Formula & Symmetry & Method & Result \\
\hline
(10-11) Au2 Th1 surface & P6/mmm & r2SCAN+rVV10 & work function 3.63 eV \\
Na2ZnS2 & Ibam & r2SCAN+rVV10 & density 2.86 g/cm³; energy above competing phases 15 meV/atom; cohesive energy 3.19 eV/atom \\